formula  space group  method  cell volume per atom [Å³ per atom]
Al2Fe3B2  Cmmm  DFT (r2SCAN)  10